Simulation summary

When the band of the bend of OH bonded to Si (mixed with the Si-O stretch of OH bonded to Si; 2 modes per cell) at the reacting site after the step O-H* + O-HfI3* → (O)2HfI2* + HI (earlier: HfI4 binds at O-H and loses I as HI) on amorphous SiO2 with 4.1 OH per nm² (1.5 nm² cell) is calculated with DFT-PBEsol (remark: not checked against measurements; one small patch, and a learned potential made the glass; the product may have lower forms; less sure, as it couples to atoms that were held; rough, from few k-points), the infrared band strength per cell, summed over the two in-plane axes is 1000 km/mol.